HfU<sub>3</sub>Cs<sub>2</sub>O<sub>12</sub> (R-3m, #166) was studied in r2SCAN meta-GGA, where its n(Cs 5p) per atom summed over filled states equals 6.0, its occupied Cs 5p band center relative to the valence band maximum equals -6.78 eV, its n(U 6d) per atom summed over filled states equals 1.7, its occupied U 6d band center relative to the valence band maximum equals -3.20 eV, its n(U 5f) per atom summed over filled states equals 2.4 and its occupied U 5f band center relative to the valence band maximum equals -1.93 eV.
Within r2SCAN meta-GGA, AgPtRh<sub>2</sub>Ba<sub>6</sub> (R3, #146) is found to have a n(Ba 5p) per atom summed over filled states of 6.0, a normalized first moment of the occupied Ba 5p projected density of states about E<sub>F</sub> of -13.89 eV, a n(Rh 4d) per atom summed over filled states of 9.1, a normalized first moment of the occupied Rh 4d projected density of states about E<sub>F</sub> of -1.56 eV, a n(Pt 5d) per atom summed over filled states of 9.5 and a normalized first moment of the occupied Pt 5d projected density of states about E<sub>F</sub> of -2.84 eV.
Within r2SCAN+rVV10, Tl<sub>2</sub>SiTe<sub>3</sub> (P-1, #2) is found to have a n(Tl 6s) per atom summed over filled states of 1.9, an occupied Tl 6s band center relative to the valence band maximum of -4.82 eV, a n(Tl 6p) per atom summed over filled states of 1.1, a n(Si 3p) per atom summed over filled states of 2.5, a n(Te 5s) per atom summed over filled states of 1.8 and an occupied Te 5s band center relative to the valence band maximum of -10.56 eV.
orthorhombic nickel(II) arsenate was studied in r2SCAN+U, where its n(Ni 3d) per atom summed over filled states equals 8.2, its occupied Ni 3d band center relative to the valence band maximum equals -2.58 eV, its n(As 4s) per atom summed over filled states equals 0.5, its occupied As 4s band center relative to the valence band maximum equals -9.43 eV, its n(As 4p) per atom summed over filled states equals 1.2 and its occupied As 4p band center relative to the valence band maximum equals -5.49 eV.
NaTlCaF6 (P42nm) was studied in r2SCAN meta-GGA, where its n(Tl 6s) per atom summed over filled states equals 0.6, its occupied Tl 6s band center relative to the valence band maximum equals -4.12 eV, its n(Tl 6p) per atom summed over filled states equals 0.5, its occupied Tl 6p band center relative to the valence band maximum equals -2.04 eV, its n(F 2p) per atom summed over filled states equals 5.7 and its occupied F 2p band center relative to the valence band maximum equals -1.04 eV.
Within r2SCAN+rVV10, C7H14ClNO2 (P21/m) is found to have a n(N 2p) per atom summed over filled states of 3.9, an occupied N 2p band center relative to the valence band maximum of -7.23 eV, a n(Cl 3p) per atom summed over filled states of 5.7 and an occupied Cl 3p band center relative to the valence band maximum of -0.50 eV.
Y<sub>8</sub>Ge<sub>3</sub>Se<sub>4</sub>S (R-3m, #166) was studied in r2SCAN meta-GGA, where its n(Y 4d) per atom summed over filled states equals 2.0, its n(Ge 4s) per atom summed over filled states equals 1.3, its normalized first moment of the occupied Ge 4s projected density of states about E<sub>F</sub> equals -8.44 eV, its n(Ge 4p) per atom summed over filled states equals 3.3, its normalized first moment of the occupied Ge 4p projected density of states about E<sub>F</sub> equals -1.96 eV and its n(Se 4p) per atom summed over filled states equals 4.7.
Ba8SrGa2 (C2/m) was studied in r2SCAN meta-GGA, where its n(Ba 5p) per atom summed over filled states equals 6.0, its normalized first moment of the occupied Ba 5p projected density of states about E<sub>F</sub> equals -14.49 eV, its n(Ga 4s) per atom summed over filled states equals 1.7, its normalized first moment of the occupied Ga 4s projected density of states about E<sub>F</sub> equals -5.34 eV, its n(Ga 4p) per atom summed over filled states equals 3.5 and its normalized first moment of the occupied Ga 4p projected density of states about E<sub>F</sub> equals -0.72 eV.
BiRuLa<sub>3</sub> (Pm, #6) was studied in r2SCAN+rVV10, where its n(Bi 6s) per atom summed over filled states equals 1.6, its normalized first moment of the occupied Bi 6s projected density of states about E<sub>F</sub> equals -10.96 eV, its n(Bi 6p) per atom summed over filled states equals 3.7 and its normalized first moment of the occupied Bi 6p projected density of states about E<sub>F</sub> equals -2.56 eV.
Ga<sub>2</sub>Ag<sub>2</sub>Ba (P4/nmm, #129) was studied in r2SCAN meta-GGA, where its n(Ba 5p) per atom summed over filled states equals 6.0, its normalized first moment of the occupied Ba 5p projected density of states about E<sub>F</sub> equals -13.61 eV, its n(Ag 4d) per atom summed over filled states equals 9.8, its normalized first moment of the occupied Ag 4d projected density of states about E<sub>F</sub> equals -5.12 eV, its n(Ga 4s) per atom summed over filled states equals 1.5 and its normalized first moment of the occupied Ga 4s projected density of states about E<sub>F</sub> equals -6.00 eV.
Within r2SCAN meta-GGA, Ni<sub>5</sub>P (C2/m, #12) is found to have a n(Ni 3d) per atom summed over filled states of 8.9, a normalized first moment of the occupied Ni 3d projected density of states about E<sub>F</sub> of -2.03 eV, a n(P 3p) per atom summed over filled states of 3.7 and a normalized first moment of the occupied P 3p projected density of states about E<sub>F</sub> of -6.11 eV.
Within r2SCAN meta-GGA, Pb<sub>2</sub>Cd<sub>2</sub>KCs<sub>3</sub> (Pm, #6) is found to have a n(Pb 6s) per atom summed over filled states of 1.8, an occupied Pb 6s band center relative to the valence band maximum of -7.84 eV, a n(Pb 6p) per atom summed over filled states of 3.9 and an occupied Pb 6p band center relative to the valence band maximum of -0.85 eV.
Ga<sub>5</sub>Co<sub>2</sub>Y<sub>4</sub> (P2/m, #10) was studied in r2SCAN meta-GGA, where its n(Y 4d) per atom summed over filled states equals 2.2, its normalized first moment of the occupied Y 4d projected density of states about E<sub>F</sub> equals -2.14 eV, its n(Co 3d) per atom summed over filled states equals 7.8, its normalized first moment of the occupied Co 3d projected density of states about E<sub>F</sub> equals -2.00 eV, its n(Ga 4s) per atom summed over filled states equals 1.1 and its normalized first moment of the occupied Ga 4s projected density of states about E<sub>F</sub> equals -6.25 eV.
Within r2SCAN meta-GGA, AmSr<sub>6</sub>O<sub>8</sub> (Fm-3m, #225) is found to have a n(Am 6d) per atom summed over filled states of 1.5, an occupied Am 6d band center relative to the valence band maximum of -3.55 eV, a n(Am 5f) per atom summed over filled states of 5.9, an occupied Am 5f band center relative to the valence band maximum of -1.39 eV, a n(O 2p) per atom summed over filled states of 5.2 and an occupied O 2p band center relative to the valence band maximum of -2.76 eV.
Cs2TlSbF6 (R3) was studied in r2SCAN meta-GGA, where its n(Cs 5p) per atom summed over filled states equals 5.9, its occupied Cs 5p band center relative to the valence band maximum equals -7.05 eV, its n(Tl 6s) per atom summed over filled states equals 1.8, its occupied Tl 6s band center relative to the valence band maximum equals -2.89 eV, its n(Tl 6p) per atom summed over filled states equals 0.5 and its occupied Tl 6p band center relative to the valence band maximum equals -3.53 eV.
Within r2SCAN meta-GGA, Ni<sub>2</sub>Er<sub>7</sub>Te<sub>2</sub> (Imm2, #44) is found to have a n(Er 5d) per atom summed over filled states of 2.1, a normalized first moment of the occupied Er 5d projected density of states about E<sub>F</sub> of -1.80 eV, a n(Ni 3d) per atom summed over filled states of 8.8, a normalized first moment of the occupied Ni 3d projected density of states about E<sub>F</sub> of -2.10 eV, a n(Te 5s) per atom summed over filled states of 1.6 and a normalized first moment of the occupied Te 5s projected density of states about E<sub>F</sub> of -12.39 eV.
Ga<sub>4</sub>Cu<sub>2</sub>PdSr (R-3m, #166) was studied in r2SCAN meta-GGA, where its n(Pd 4d) per atom summed over filled states equals 9.3, its normalized first moment of the occupied Pd 4d projected density of states about E<sub>F</sub> equals -3.76 eV, its n(Cu 3d) per atom summed over filled states equals 9.7, its normalized first moment of the occupied Cu 3d projected density of states about E<sub>F</sub> equals -3.48 eV, its n(Ga 4s) per atom summed over filled states equals 1.3 and its normalized first moment of the occupied Ga 4s projected density of states about E<sub>F</sub> equals -6.37 eV.
Ir<sub>2</sub>CoY<sub>8</sub> (C2/m, #12) was studied in r2SCAN meta-GGA, where its n(Y 4d) per atom summed over filled states equals 2.0, its normalized first moment of the occupied Y 4d projected density of states about E<sub>F</sub> equals -1.76 eV, its n(Co 3d) per atom summed over filled states equals 8.0, its normalized first moment of the occupied Co 3d projected density of states about E<sub>F</sub> equals -1.84 eV, its n(Ir 5d) per atom summed over filled states equals 8.1 and its normalized first moment of the occupied Ir 5d projected density of states about E<sub>F</sub> equals -2.92 eV.
Within r2SCAN+rVV10, C<sub>6</sub>H<sub>15</sub>Cu<sub>6</sub>NS<sub>5</sub> (P-1, #2) is found to have a n(N 2p) per atom summed over filled states of 3.8, an occupied N 2p band center relative to the valence band maximum of -4.95 eV, a n(H 1s) per atom summed over filled states of 0.6, an occupied H 1s band center relative to the valence band maximum of -6.20 eV, a n(Cu 3d) per atom summed over filled states of 9.7 and an occupied Cu 3d band center relative to the valence band maximum of -2.01 eV.
Within r2SCAN meta-GGA, SnAl<sub>3</sub>Sr<sub>4</sub> (Pmm2, #25) is found to have a n(Al 3p) per atom summed over filled states of 2.9, a normalized first moment of the occupied Al 3p projected density of states about E<sub>F</sub> of -1.42 eV, a n(Sn 5s) per atom summed over filled states of 1.5, a normalized first moment of the occupied Sn 5s projected density of states about E<sub>F</sub> of -7.16 eV, a n(Sn 5p) per atom summed over filled states of 3.7 and a normalized first moment of the occupied Sn 5p projected density of states about E<sub>F</sub> of -1.77 eV.
Within r2SCAN meta-GGA, ZnPtHfSc (F-43m, #216) is found to have a n(Sc 3d) per atom summed over filled states of 1.9, a normalized first moment of the occupied Sc 3d projected density of states about E<sub>F</sub> of -2.58 eV, a n(Hf 5d) per atom summed over filled states of 3.3, a normalized first moment of the occupied Hf 5d projected density of states about E<sub>F</sub> of -2.66 eV, a n(Pt 5d) per atom summed over filled states of 8.9 and a normalized first moment of the occupied Pt 5d projected density of states about E<sub>F</sub> of -4.15 eV.
Within r2SCAN+rVV10, Cs3AcU2Se6 (C2/m) is found to have a n(U 5f) per atom summed over filled states of 3.2, an occupied U 5f band center relative to the valence band maximum of -0.28 eV, a n(Se 4p) per atom summed over filled states of 4.8 and an occupied Se 4p band center relative to the valence band maximum of -3.25 eV.
Within r2SCAN+rVV10, La<sub>4</sub>Sb<sub>3</sub>Te (P2/c, #13) is found to have a n(La 5d) per atom summed over filled states of 2.0, a n(La 4f) per atom summed over filled states of 0.2, a normalized first moment of the occupied La 4f projected density of states about E<sub>F</sub> of -1.94 eV, a n(Sb 5s) per atom summed over filled states of 1.5, a normalized first moment of the occupied Sb 5s projected density of states about E<sub>F</sub> of -9.09 eV and a n(Sb 5p) per atom summed over filled states of 3.7.
Within r2SCAN meta-GGA, HgCu<sub>2</sub>S (I-42d, #122) is found to have a n(Cu 3d) per atom summed over filled states of 9.7, an occupied Cu 3d band center relative to the valence band maximum of -2.27 eV, a n(Hg 5d) per atom summed over filled states of 10, an occupied Hg 5d band center relative to the valence band maximum of -6.58 eV, a n(S 3p) per atom summed over filled states of 5.0 and an occupied S 3p band center relative to the valence band maximum of -4.24 eV.